Relaxed structures from a DFT study of a Ga vacancy near the interface of pseudomorphic In0.5Ga0.5As on InP(001)

They can include metastable forms and reference structures, such as a clean host or a free molecule. Learned potentials proposed many of the starting structures, and made any amorphous part.

A periodic cell (As56Ga23In72P40, charge -2, net moment 1 μB), relaxed in r2SCAN:
191
Lattice="11.8138 0 0 0 11.8138 0 0 0 35.5036" pbc="T T T"
As 4.361 1.576 0.771
As 10.268 1.578 0.773
As 1.518 4.346 0.772
As 7.426 4.347 0.773
As 4.359 7.485 0.772
As 10.27 7.481 0.77
As 1.52 10.253 0.771
As 7.426 10.253 0.772
In 5.893 0.01 2.223
In 11.799 0.009 2.222
In 5.89 5.918 2.222
In 11.799 5.915 2.225
Ga 8.848 8.868 2.249
Ga 2.939 2.964 2.252
Ga 8.845 2.965 2.256
Ga 2.938 8.871 2.256
As 1.583 1.477 3.697
As 7.489 1.477 3.7
As 4.284 4.459 3.698
As 10.191 4.461 3.703
As 1.583 7.383 3.701
As 7.487 7.388 3.696
As 4.286 10.367 3.7
As 10.194 10.361 3.695
Ga 2.934 0.02 5.187
Ga 8.841 0.011 5.182
In 5.888 2.974 5.168
In 11.794 2.968 5.169
Ga 2.934 5.923 5.19
Ga 8.832 5.928 5.186
In 5.89 8.881 5.172
In 11.795 8.876 5.171
As 4.295 1.498 6.636
As 10.2 1.484 6.631
As 1.561 4.457 6.638
As 7.468 4.458 6.64
As 4.303 7.398 6.636
As 10.183 7.414 6.634
As 1.571 10.362 6.637
As 7.466 10.375 6.645
In 5.884 0.044 8.149
In 11.789 0.017 8.131
Ga 2.933 2.982 8.107
Ga 8.835 2.966 8.099
In 5.885 5.934 8.148
In 11.768 5.933 8.119
Ga 2.941 8.884 8.106
Ga 8.822 8.894 8.119
As 1.549 7.429 9.541
As 1.571 1.514 9.566
As 7.458 1.553 9.605
As 4.283 4.442 9.584
As 10.181 4.431 9.561
As 7.488 7.418 9.595
As 4.307 10.347 9.584
As 10.187 10.358 9.587
Ga 2.93 0.027 11.032
Ga 8.857 0.075 11.04
Ga 2.9 5.947 11.015
In 5.892 3.047 11.148
In 11.792 2.993 11.057
Ga 8.848 5.911 11.066
In 5.882 8.861 11.11
In 11.772 8.859 11.076
As 4.283 1.486 12.505
As 10.171 1.554 12.525
As 1.556 4.48 12.506
As 4.23 7.39 12.486
As 10.174 7.383 12.516
As 1.55 10.39 12.484
As 7.43 10.489 12.531
As 7.414 4.604 12.616
Ga 2.916 2.973 13.944
In 11.789 0.058 13.964
Ga 8.795 3.056 13.994
In 11.759 5.928 14.013
Ga 2.962 8.951 13.957
In 5.766 0.011 14.11
In 5.883 6.218 14.199
As 8.556 8.996 14.166
As 1.569 1.519 15.436
As 7.478 1.521 15.436
As 4.293 4.419 15.383
As 1.607 7.416 15.401
As 10.173 10.384 15.423
As 10.089 4.538 15.504
As 4.434 10.111 15.55
In 6.762 7.988 16.298
Ga 3.002 11.736 16.774
In 5.884 2.994 16.917
In 11.75 3.011 16.9
Ga 3.007 5.926 16.865
In 11.782 8.814 16.893
Ga 8.775 11.798 16.915
Ga 8.683 6.13 16.993
As 4.575 7.359 18.121
As 7.337 10.187 18.1
As 4.371 1.336 18.297
As 10.275 1.359 18.329
As 1.565 4.516 18.321
As 1.544 10.408 18.285
As 7.46 4.479 18.403
As 10.337 7.268 18.429
In 3.065 8.805 19.735
In 8.848 8.904 19.828
In 5.948 11.681 19.79
In 2.97 2.911 19.854
In 8.868 2.899 19.913
In 5.85 5.904 19.881
In 0.022 11.783 19.905
In 0.076 5.88 19.972
P 7.367 1.393 21.346
P 7.384 7.388 21.346
P 4.452 10.28 21.339
P 1.48 1.473 21.379
P 4.438 4.375 21.379
P 10.363 4.384 21.395
P 1.573 7.407 21.359
P 10.357 10.3 21.379
In 5.924 2.898 22.827
In 2.985 5.882 22.837
In 8.859 5.901 22.805
In 0.042 8.832 22.828
In 5.923 8.832 22.838
In 2.978 11.777 22.799
In 8.871 11.78 22.833
In 0.013 2.927 22.877
P 4.435 1.439 24.324
P 10.338 1.444 24.341
P 1.496 4.419 24.34
P 7.397 4.403 24.308
P 4.45 7.358 24.34
P 10.355 7.359 24.312
P 1.5 10.323 24.324
P 7.394 10.312 24.336
In 2.97 2.929 25.796
In 8.866 2.939 25.797
In 0.006 5.891 25.797
In 5.928 5.876 25.793
In 2.967 8.84 25.797
In 8.88 8.835 25.79
In 0.015 11.788 25.797
In 5.917 11.791 25.798
P 1.484 1.459 27.288
P 7.387 1.462 27.288
P 4.441 4.413 27.287
P 10.343 4.417 27.288
P 1.481 7.369 27.288
P 7.397 7.362 27.284
P 4.438 10.321 27.291
P 10.346 10.319 27.287
In 0.006 2.939 28.757
In 5.913 2.939 28.763
In 2.96 5.892 28.758
In 8.868 5.893 28.766
In 0.006 8.846 28.762
In 5.918 8.842 28.755
In 2.96 11.799 28.764
In 8.867 11.8 28.758
P 4.425 1.476 30.249
P 10.332 1.476 30.245
P 1.483 4.414 30.245
P 7.389 4.413 30.249
P 4.427 7.382 30.244
P 1.482 10.321 30.248
P 7.391 10.319 30.244
P 10.333 7.383 30.25
In 2.953 2.947 31.745
In 8.861 2.945 31.744
In 0.001 5.899 31.705
In 5.906 5.9 31.705
In 2.955 8.852 31.743
In 8.86 8.855 31.746
In -0.001 11.807 31.705
In 5.908 11.805 31.704
P 1.464 1.453 33.208
P 7.372 1.452 33.207
P 4.43 4.452 33.209
P 10.338 4.451 33.207
P 1.466 7.359 33.206
P 7.371 7.36 33.208
P 4.431 10.358 33.206
P 10.338 10.36 33.209
In 2.948 0 34.718
In 8.854 0.002 34.72
In 5.901 2.954 34.668
In 11.807 2.954 34.668
In 2.947 5.908 34.72
In 8.854 5.907 34.718
In 5.901 8.861 34.668
In 11.809 8.86 34.667

A periodic cell (As56Ga23In72P40, charge +3), relaxed in HSE06:
191
Lattice="11.8138 0 0 0 11.8138 0 0 0 35.5036" pbc="T T T"
As 4.373 1.581 0.741
As 10.28 1.583 0.741
As 1.529 4.354 0.741
As 7.435 4.355 0.737
As 4.371 7.487 0.74
As 10.28 7.489 0.743
As 1.528 10.259 0.738
As 7.433 10.267 0.737
In 0.003 0.019 2.156
In 5.907 0.02 2.163
Ga 2.953 2.972 2.199
Ga 8.861 2.978 2.196
In 0.001 5.925 2.162
In 5.904 5.921 2.157
Ga 2.947 8.875 2.197
Ga 8.856 8.886 2.193
As 1.593 1.48 3.66
As 7.498 1.492 3.661
As 4.303 4.475 3.664
As 10.213 4.475 3.664
As 1.594 7.384 3.668
As 7.495 7.394 3.651
As 4.3 10.379 3.657
As 10.214 10.384 3.657
Ga 2.951 0.027 5.117
Ga 8.868 0.045 5.108
In 0.004 2.983 5.088
In 5.901 2.985 5.091
Ga 2.946 5.926 5.133
Ga 8.86 5.954 5.106
In 5.883 8.871 5.079
In 11.802 8.881 5.083
As 4.312 1.513 6.593
As 10.225 1.524 6.601
As 1.576 4.451 6.606
As 7.481 4.493 6.578
As 4.307 7.416 6.615
As 10.227 7.415 6.604
As 1.573 10.355 6.585
As 7.484 10.361 6.553
In 0.014 0.041 8.032
In 5.915 0.018 7.998
Ga 2.949 2.98 8.043
Ga 8.877 3.058 8.002
Ga 2.906 8.873 8.041
Ga 8.84 8.913 7.99
In 5.897 5.938 8.065
In 11.812 5.935 8.061
As 1.585 1.507 9.538
As 7.454 1.587 9.453
As 4.303 4.454 9.541
As 10.222 10.331 9.53
As 4.284 10.409 9.505
As 10.219 4.481 9.567
As 1.558 7.412 9.574
As 7.545 7.438 9.56
Ga 9.153 0.37 10.643
In 5.613 8.615 10.768
Ga 2.905 0.013 11
In 0.008 2.987 11.001
In 5.906 3.016 11.014
Ga 2.912 5.893 11
Ga 8.852 5.93 11.051
In 11.793 8.886 11.063
As 4.301 1.493 12.432
As 10.237 1.471 12.505
As 1.562 4.451 12.503
As 7.486 4.462 12.498
As 4.285 7.328 12.549
As 1.585 10.355 12.494
As 10.222 7.386 12.596
Ga 2.926 2.957 13.949
Ga 8.847 2.975 13.917
Ga 2.914 8.853 13.938
As 8.713 8.881 13.91
In 5.924 5.891 14.027
In 11.793 11.76 13.996
In 0.015 5.876 14.076
In 5.622 0.23 14.249
As 1.587 1.461 15.426
As 7.554 1.464 15.413
As 10.237 4.33 15.448
As 4.327 4.366 15.441
As 10.204 10.179 15.43
As 1.635 7.378 15.455
As 7.581 7.361 15.485
As 4.29 10.223 15.471
Ga 8.94 5.821 16.933
Ga 2.981 5.862 16.904
Ga 8.849 11.732 16.897
Ga 2.929 11.787 16.913
In 0.023 2.899 16.978
In 5.916 2.916 16.969
In 0.029 8.762 16.991
In 5.945 8.833 16.993
As 10.28 1.313 18.344
As 4.369 1.344 18.364
As 1.55 4.493 18.369
As 7.461 4.483 18.366
As 4.396 7.245 18.364
As 10.287 7.239 18.406
As 1.528 10.392 18.369
As 7.454 10.402 18.4
In 2.961 2.924 19.95
In 8.874 2.897 19.94
In 2.97 8.824 19.94
In 0.025 5.859 20.016
In 5.923 5.866 20.001
In 8.871 8.822 19.973
In 0 11.776 20.002
In 5.901 11.791 20.009
P 1.476 1.466 21.415
P 7.385 1.467 21.423
P 4.446 4.375 21.422
P 10.35 4.361 21.416
P 1.49 7.375 21.421
P 7.385 7.366 21.428
P 4.439 10.281 21.421
P 10.353 10.282 21.432
In 0.01 2.92 22.935
In 5.918 2.926 22.936
In 2.968 5.878 22.9
In 8.874 5.868 22.898
In 0.017 8.828 22.937
In 5.914 8.83 22.935
In 2.958 11.785 22.897
In 8.867 11.784 22.903
P 4.43 1.444 24.363
P 10.338 1.444 24.369
P 1.489 4.412 24.363
P 7.396 4.412 24.369
P 10.341 7.347 24.363
P 4.432 7.352 24.37
P 1.489 10.32 24.369
P 7.392 10.318 24.367
In 2.962 2.932 25.849
In 8.87 8.837 25.847
In 8.869 2.932 25.853
In 0.01 5.884 25.851
In 5.917 5.886 25.853
In 2.962 8.84 25.853
In 0.008 11.792 25.853
In 5.913 11.793 25.851
P 1.48 1.461 27.308
P 7.386 1.46 27.308
P 4.436 4.414 27.308
P 10.344 4.414 27.309
P 1.48 7.367 27.308
P 7.388 7.368 27.308
P 4.436 10.322 27.31
P 10.341 10.319 27.307
In 0.007 2.941 28.784
In 5.913 2.942 28.784
In 2.96 5.894 28.785
In 8.868 5.895 28.785
In 0.006 8.848 28.784
In 5.914 8.848 28.784
In 2.959 11.802 28.785
In 8.867 11.801 28.784
P 10.334 1.477 30.249
P 1.484 4.416 30.25
P 7.391 4.417 30.249
P 4.428 7.384 30.25
P 1.483 10.323 30.249
P 7.391 10.323 30.25
P 4.427 1.478 30.25
P 10.334 7.385 30.251
In 2.958 2.951 31.736
In 8.865 2.952 31.735
In 0.004 5.904 31.698
In 5.911 5.905 31.699
In 2.957 8.858 31.735
In 8.864 8.859 31.736
In 0.004 11.811 31.699
In 5.911 11.811 31.698
P 1.471 1.458 33.194
P 7.378 1.459 33.192
P 4.436 4.455 33.194
P 10.343 4.455 33.194
P 1.471 7.365 33.193
P 7.377 7.366 33.194
P 4.436 10.362 33.193
P 10.342 10.363 33.194
In 0.003 2.961 34.63
In 5.909 2.959 34.63
In 0.001 8.867 34.629
In 5.907 8.868 34.631
In 2.957 0.007 34.679
In 8.864 0.011 34.678
In 2.955 5.914 34.678
In 8.864 5.917 34.679

A periodic cell (As56Ga23In72P40, charge +1), relaxed in HSE06:
191
Lattice="11.8138 0 0 0 11.8138 0 0 0 35.5036" pbc="T T T"
As 4.373 1.588 0.754
As 10.282 1.587 0.754
As 1.529 4.364 0.754
As 7.434 4.367 0.757
As 4.375 7.494 0.754
As 10.28 7.497 0.754
As 1.528 10.272 0.755
As 7.438 10.271 0.753
In 0.007 0.035 2.198
In 5.915 0.033 2.193
Ga 2.957 2.985 2.23
Ga 8.865 2.986 2.227
In 0.006 5.94 2.192
In 5.912 5.943 2.202
Ga 2.958 8.892 2.227
Ga 8.865 8.895 2.231
As 1.6 1.5 3.692
As 7.507 1.499 3.684
As 4.31 4.485 3.688
As 10.22 4.488 3.683
As 1.6 7.404 3.684
As 7.506 7.414 3.693
As 4.315 10.393 3.682
As 10.22 10.396 3.691
In 0.009 3.008 5.139
In 5.917 3 5.135
In 0.012 8.907 5.135
In 5.915 8.918 5.145
Ga 2.969 0.046 5.162
Ga 8.869 0.053 5.167
Ga 2.957 5.953 5.167
Ga 8.869 5.954 5.162
As 4.332 1.532 6.629
As 10.227 1.55 6.633
As 1.586 4.484 6.64
As 7.496 4.484 6.624
As 4.331 7.435 6.626
As 10.239 7.438 6.625
As 1.605 10.381 6.623
As 7.492 10.408 6.639
In 0.026 0.071 8.066
In 5.931 0.094 8.124
Ga 2.971 3.013 8.087
Ga 8.863 3.033 8.1
In 0.007 5.973 8.114
In 5.913 5.959 8.098
Ga 2.975 8.913 8.089
Ga 8.863 8.916 8.07
As 10.235 10.408 9.522
As 1.603 1.545 9.556
As 7.488 1.612 9.619
As 4.331 4.484 9.581
As 10.209 4.519 9.602
As 1.62 7.44 9.583
As 7.506 7.446 9.562
As 4.351 10.39 9.569
Ga 2.988 0.074 10.996
Ga 8.921 0.11 10.968
In 0.014 3.032 11.016
In 5.905 8.88 11.046
In 0.038 8.979 10.986
In 5.934 3.123 11.146
Ga 2.992 5.963 11.052
Ga 8.817 5.981 11.076
As 7.559 10.428 12.445
As 4.354 1.516 12.495
As 10.226 1.564 12.486
As 1.582 4.504 12.504
As 10.249 7.512 12.494
As 1.617 10.423 12.464
As 4.38 7.391 12.559
As 7.44 4.678 12.7
In 0.025 0.077 13.914
Ga 2.969 2.998 13.932
Ga 8.803 3.004 13.931
Ga 2.97 8.912 13.887
In 5.895 0.003 13.995
In 0.015 5.991 14.01
As 8.745 8.866 13.963
In 5.998 6.286 14.401
As 10.241 10.324 15.316
As 1.636 1.491 15.413
As 7.507 1.496 15.416
As 4.333 4.439 15.41
As 10.247 4.394 15.402
As 1.665 7.418 15.423
As 4.357 10.248 15.421
In 5.965 8.416 16.539
Ga 8.796 11.723 16.83
In 0.009 2.878 16.93
In 5.854 2.905 16.879
Ga 2.949 5.837 16.896
In 0.001 8.815 16.851
Ga 2.973 11.754 16.851
Ga 9.093 5.543 17.186
As 7.357 10.174 18.121
As 4.36 1.328 18.338
As 10.241 1.297 18.305
As 4.374 7.249 18.32
As 10.283 7.282 18.349
As 1.508 10.391 18.312
As 7.376 4.409 18.413
As 1.512 4.465 18.358
In 5.906 11.645 19.825
In 8.85 2.827 19.94
In 2.945 2.896 19.912
In 2.941 8.815 19.869
In 8.795 8.837 19.881
In 11.796 11.767 19.939
In 0.002 5.848 19.978
In 5.864 5.894 19.981
P 7.333 1.352 21.346
P 1.451 1.446 21.389
P 10.316 4.348 21.386
P 4.422 4.353 21.4
P 1.468 7.365 21.388
P 7.369 7.364 21.401
P 4.423 10.257 21.367
P 10.316 10.262 21.366
In 2.948 11.764 22.843
In 5.9 2.866 22.863
In 11.802 2.907 22.896
In 2.942 5.86 22.863
In 8.846 5.855 22.862
In 5.887 8.819 22.894
In 11.794 8.815 22.881
In 8.846 11.75 22.857
P 4.41 1.421 24.336
P 10.312 1.424 24.333
P 1.465 4.397 24.342
P 7.368 4.372 24.32
P 4.41 7.336 24.342
P 10.318 7.334 24.337
P 1.466 10.302 24.326
P 7.371 10.297 24.347
In 2.947 2.917 25.818
In 8.85 2.916 25.819
In 5.899 5.86 25.811
In 11.804 5.875 25.825
In 2.939 8.829 25.819
In 8.85 8.821 25.825
In 5.897 11.779 25.826
In 11.806 11.779 25.816
P 1.463 1.448 27.286
P 7.37 1.45 27.291
P 4.419 4.4 27.288
P 10.324 4.401 27.287
P 7.368 7.346 27.285
P 1.463 7.358 27.291
P 4.416 10.308 27.29
P 10.327 10.309 27.287
In 5.901 2.935 28.771
In 11.808 2.934 28.768
In 2.949 5.888 28.77
In 8.854 5.886 28.771
In 5.901 8.837 28.765
In 11.807 8.843 28.771
In 2.947 11.795 28.771
In 8.856 11.794 28.77
P 4.415 1.472 30.241
P 10.323 1.472 30.241
P 1.472 4.411 30.24
P 7.379 4.411 30.243
P 4.416 7.378 30.241
P 10.322 7.378 30.241
P 1.472 10.319 30.242
P 7.378 10.316 30.238
In 2.951 2.951 31.738
In 8.859 2.951 31.739
In 5.905 5.905 31.702
In 11.812 5.905 31.701
In 2.952 8.858 31.738
In 8.858 8.858 31.737
In 5.905 11.81 31.7
In 11.812 11.812 31.701
P 1.466 1.46 33.196
P 7.372 1.46 33.196
P 4.43 4.456 33.195
P 10.337 4.456 33.196
P 1.466 7.367 33.196
P 7.373 7.367 33.196
P 4.431 10.363 33.196
P 10.337 10.363 33.194
In 0.002 2.968 34.649
In 0.002 8.876 34.649
In 5.91 8.874 34.65
In 2.956 0.014 34.697
In 8.864 0.015 34.696
In 5.909 2.969 34.651
In 2.956 5.921 34.697
In 8.862 5.922 34.698

A periodic cell (As56Ga23In72P40, net moment 1 μB), relaxed in HSE06:
191
Lattice="11.8138 0 0 0 11.8138 0 0 0 35.5036" pbc="T T T"
As 4.374 1.585 0.756
As 10.282 1.585 0.755
As 1.53 4.362 0.755
As 7.434 4.366 0.758
As 4.375 7.492 0.755
As 10.28 7.494 0.756
As 1.529 10.271 0.756
As 7.438 10.27 0.754
In 0.006 0.032 2.203
In 5.914 0.03 2.199
Ga 2.957 2.983 2.234
Ga 8.865 2.984 2.232
In 0.005 5.937 2.198
In 5.91 5.94 2.206
Ga 2.957 8.889 2.232
Ga 8.864 8.893 2.235
As 1.597 1.499 3.694
As 7.506 1.498 3.688
As 4.308 4.483 3.692
As 10.217 4.485 3.687
As 1.598 7.403 3.688
As 7.502 7.413 3.695
As 4.313 10.39 3.685
As 10.218 10.394 3.693
In 0.005 3.005 5.15
In 5.915 2.999 5.145
In 0.009 8.905 5.144
Ga 2.966 0.044 5.168
Ga 8.866 0.052 5.176
Ga 2.954 5.95 5.175
Ga 8.863 5.952 5.168
In 5.911 8.916 5.156
As 4.329 1.529 6.632
As 10.224 1.546 6.64
As 1.582 4.484 6.644
As 7.492 4.484 6.631
As 4.326 7.432 6.632
As 10.23 7.436 6.627
As 1.599 10.382 6.626
As 7.488 10.408 6.644
In 0.021 0.067 8.083
In 5.926 0.093 8.137
Ga 2.967 3.011 8.097
Ga 8.859 3.031 8.115
In 5.908 5.957 8.114
In 11.808 5.97 8.122
Ga 2.966 8.912 8.1
Ga 8.857 8.915 8.083
As 10.229 10.404 9.533
As 1.599 1.545 9.563
As 7.482 1.611 9.627
As 4.324 4.479 9.587
As 10.205 4.514 9.612
As 1.599 7.444 9.58
As 7.5 7.449 9.57
As 4.344 10.387 9.573
Ga 2.983 0.071 11.01
Ga 8.913 0.106 10.987
In 0.013 3.028 11.039
In 0.026 8.974 11.013
Ga 2.971 5.963 11.05
Ga 8.811 5.984 11.091
In 5.898 8.882 11.065
In 5.929 3.123 11.165
As 4.351 1.508 12.505
As 10.223 1.559 12.496
As 1.581 4.504 12.514
As 4.353 7.386 12.544
As 10.246 7.498 12.515
As 1.613 10.423 12.477
As 7.554 10.425 12.46
As 7.442 4.673 12.704
In 0.021 0.074 13.937
Ga 2.967 2.991 13.948
Ga 2.965 8.902 13.906
In 5.899 0.007 14.022
Ga 8.843 3.032 13.96
In 11.8 5.942 14.047
As 8.736 8.847 13.983
In 5.982 6.285 14.388
As 10.239 10.309 15.328
As 1.625 1.499 15.43
As 7.508 1.518 15.423
As 4.339 4.429 15.418
As 1.639 7.417 15.427
As 4.377 10.224 15.433
As 10.19 4.438 15.464
In 6.018 8.365 16.54
Ga 8.791 11.729 16.826
Ga 2.986 11.751 16.845
In 5.885 2.944 16.929
In 11.785 2.915 16.922
Ga 2.947 5.843 16.885
Ga 8.736 5.953 16.871
In 11.793 8.796 16.901
As 7.37 10.168 18.122
As 4.374 1.326 18.331
As 10.247 1.294 18.303
As 4.391 7.233 18.316
As 10.275 7.237 18.347
As 1.523 10.39 18.308
As 1.52 4.461 18.354
As 7.446 4.457 18.382
In 5.921 11.644 19.818
In 2.955 2.892 19.899
In 8.85 2.856 19.904
In 2.959 8.809 19.855
In 8.845 8.823 19.854
In 11.805 11.764 19.929
In 5.89 5.844 19.951
In 0 5.855 19.958
P 7.352 1.358 21.336
P 1.46 1.444 21.387
P 4.427 4.347 21.402
P 10.329 4.345 21.384
P 1.487 7.358 21.384
P 7.376 7.361 21.376
P 4.435 10.255 21.363
P 10.328 10.265 21.371
In 5.911 2.859 22.847
In 8.85 5.858 22.836
In 2.958 11.761 22.83
In 8.854 11.753 22.844
In 11.808 2.907 22.886
In 2.955 5.859 22.855
In 5.906 8.808 22.873
In 11.81 8.811 22.865
P 4.42 1.417 24.333
P 10.321 1.422 24.333
P 1.475 4.395 24.341
P 7.378 4.371 24.312
P 4.425 7.335 24.34
P 10.327 7.331 24.328
P 1.476 10.299 24.325
P 7.38 10.294 24.34
In 2.955 2.914 25.808
In 8.857 2.916 25.807
In 5.911 5.856 25.8
In 11.81 5.873 25.813
In 2.951 8.825 25.808
In 8.861 8.818 25.81
In 0.001 11.775 25.806
In 5.906 11.773 25.815
P 1.471 1.445 27.284
P 7.377 1.447 27.287
P 4.428 4.398 27.285
P 10.331 4.4 27.285
P 7.378 7.344 27.282
P 1.47 7.355 27.287
P 4.425 10.305 27.289
P 10.334 10.306 27.284
In 0.001 2.931 28.76
In 5.908 2.931 28.764
In 2.955 5.885 28.761
In 8.861 5.883 28.765
In 0.001 8.839 28.763
In 5.908 8.833 28.758
In 2.954 11.792 28.764
In 8.862 11.791 28.762
P 4.421 1.469 30.24
P 10.329 1.47 30.239
P 1.478 4.409 30.238
P 7.385 4.408 30.242
P 4.422 7.375 30.239
P 10.328 7.376 30.24
P 1.478 10.316 30.241
P 7.385 10.313 30.236
In 2.955 2.948 31.734
In 8.863 2.947 31.735
In 0.003 5.901 31.698
In 5.909 5.901 31.699
In 2.956 8.854 31.734
In 8.862 8.855 31.733
In 0.002 11.809 31.698
In 5.91 11.807 31.697
P 1.469 1.458 33.196
P 7.375 1.458 33.196
P 4.434 4.453 33.195
P 10.341 4.454 33.196
P 1.469 7.365 33.196
P 7.376 7.365 33.195
P 4.434 10.36 33.195
P 10.341 10.36 33.194
In 2.958 0.011 34.697
In 8.866 0.012 34.697
In 0.004 2.965 34.65
In 5.911 2.965 34.652
In 2.958 5.918 34.697
In 8.864 5.919 34.699
In 0.004 8.872 34.65
In 5.912 8.871 34.651

A periodic cell (As56Ga23In72P40, net moment 1 μB), relaxed in HSE06:
191
Lattice="11.8138 0 0 0 11.8138 0 0 0 35.5036" pbc="T T T"
As 4.377 1.576 0.752
As 10.284 1.576 0.754
As 1.532 4.353 0.753
As 7.438 4.356 0.756
As 4.378 7.483 0.754
As 10.285 7.482 0.752
As 1.531 10.261 0.754
As 7.44 10.261 0.754
In 0.007 0.018 2.203
In 5.913 0.019 2.199
Ga 2.958 2.97 2.232
Ga 8.866 2.971 2.233
In 0.007 5.924 2.201
In 5.914 5.928 2.207
Ga 2.958 8.877 2.233
Ga 8.867 8.876 2.232
As 1.602 1.481 3.689
As 7.507 1.483 3.685
As 4.313 4.466 3.686
As 10.222 4.467 3.687
As 1.602 7.388 3.687
As 7.51 7.395 3.691
As 4.315 10.375 3.684
As 10.223 10.371 3.687
In 0.008 2.98 5.148
In 5.916 2.982 5.145
In 0.01 8.884 5.148
Ga 2.965 0.025 5.171
Ga 8.867 0.024 5.166
Ga 2.962 5.932 5.171
Ga 8.871 5.935 5.171
In 5.917 8.896 5.15
As 4.333 1.506 6.631
As 10.231 1.503 6.625
As 1.59 4.461 6.633
As 7.497 4.463 6.627
As 4.338 7.41 6.625
As 10.235 7.417 6.635
As 1.602 10.359 6.63
As 7.492 10.383 6.639
In 0.01 0.027 8.094
In 5.925 0.061 8.135
Ga 2.97 2.99 8.091
Ga 8.866 2.987 8.089
In 0.01 5.944 8.119
In 5.928 5.95 8.116
Ga 2.978 8.888 8.095
Ga 8.857 8.897 8.094
As 1.598 1.517 9.55
As 7.492 1.572 9.614
As 4.337 4.461 9.572
As 10.212 4.463 9.567
As 1.62 7.419 9.572
As 7.521 7.422 9.589
As 4.351 10.357 9.58
As 10.234 10.361 9.56
Ga 2.965 0.036 11.001
Ga 8.909 0.073 11.001
In 0.012 3.005 11.016
Ga 2.993 5.944 11.041
In 11.797 8.851 11.039
In 5.937 3.09 11.136
Ga 8.894 5.951 11.078
In 5.92 8.865 11.081
As 1.578 10.38 12.448
As 4.311 1.523 12.476
As 10.222 1.546 12.494
As 1.591 4.477 12.49
As 10.183 7.457 12.55
As 7.481 10.477 12.51
As 4.366 7.373 12.56
As 7.457 4.637 12.658
In 0.008 0.043 13.921
Ga 2.951 2.989 13.928
Ga 8.797 2.993 13.939
In 0.009 5.984 13.936
Ga 2.953 8.908 13.888
In 5.835 0.058 14.004
As 8.504 9.023 14.212
In 6.007 6.223 14.361
As 1.62 1.48 15.411
As 7.491 1.509 15.433
As 4.309 4.437 15.408
As 10.257 4.397 15.388
As 1.632 7.415 15.403
As 4.341 10.257 15.416
As 10.182 10.393 15.384
In 6.147 8.506 16.368
In 11.786 8.831 16.826
In 0.024 2.908 16.924
In 5.844 2.927 16.881
Ga 2.976 5.9 16.886
Ga 2.963 11.755 16.854
Ga 8.802 11.795 16.894
Ga 9.095 5.545 17.166
As 4.466 7.343 18.222
As 7.359 10.232 18.154
As 4.354 1.34 18.34
As 10.261 1.361 18.345
As 1.535 4.505 18.345
As 10.271 7.295 18.344
As 1.496 10.389 18.308
As 7.374 4.43 18.414
In 2.981 8.817 19.819
In 5.908 11.68 19.841
In 2.947 2.923 19.899
In 5.85 5.947 19.936
In 8.793 8.865 19.877
In 11.806 11.782 19.936
In 8.852 2.873 19.955
In 0.01 5.873 19.96
P 7.338 1.388 21.361
P 1.459 1.468 21.389
P 4.432 4.387 21.381
P 10.328 4.386 21.396
P 1.49 7.39 21.367
P 7.367 7.382 21.396
P 4.419 10.274 21.365
P 10.324 10.28 21.371
In 2.947 5.88 22.845
In 2.953 11.782 22.835
In 5.9 2.903 22.855
In 11.807 2.926 22.889
In 8.847 5.885 22.857
In 5.889 8.838 22.882
In 11.812 8.832 22.865
In 8.85 11.769 22.851
P 4.416 1.443 24.331
P 10.318 1.441 24.333
P 1.473 4.415 24.338
P 7.374 4.396 24.323
P 4.414 7.352 24.339
P 10.33 7.357 24.333
P 1.473 10.319 24.327
P 7.374 10.313 24.344
In 2.95 2.932 25.811
In 8.853 2.931 25.813
In 5.901 5.877 25.807
In 11.808 5.889 25.816
In 2.944 8.841 25.813
In 8.857 8.837 25.816
In 5.9 11.796 25.816
In 11.809 11.792 25.81
P 1.468 1.459 27.284
P 7.374 1.46 27.29
P 4.424 4.412 27.287
P 10.33 4.413 27.285
P 1.468 7.368 27.29
P 7.375 7.359 27.283
P 4.422 10.32 27.287
P 10.332 10.321 27.287
In 5.903 2.942 28.768
In 11.811 2.941 28.764
In 2.951 5.895 28.766
In 8.857 5.893 28.767
In 5.904 8.846 28.761
In 11.81 8.85 28.767
In 2.949 11.802 28.767
In 8.857 11.802 28.767
P 4.419 1.475 30.24
P 10.327 1.476 30.239
P 1.476 4.415 30.239
P 7.383 4.415 30.241
P 4.421 7.382 30.238
P 10.326 7.382 30.24
P 1.477 10.323 30.241
P 7.383 10.32 30.237
In 2.952 2.951 31.737
In 8.86 2.95 31.737
In -0.001 5.904 31.7
In 5.906 5.905 31.701
In 2.953 8.857 31.736
In 8.859 8.857 31.736
In -0.001 11.812 31.701
In 5.907 11.81 31.7
P 1.468 1.457 33.195
P 7.375 1.457 33.195
P 4.434 4.453 33.194
P 10.34 4.452 33.194
P 1.469 7.364 33.194
P 7.375 7.364 33.195
P 4.434 10.359 33.194
P 10.34 10.359 33.194
In 2.956 0.007 34.698
In 8.863 0.007 34.699
In 0.002 2.96 34.652
In 5.91 2.962 34.652
In 2.957 5.914 34.7
In 8.863 5.914 34.699
In 0.003 8.868 34.651
In 5.91 8.868 34.653
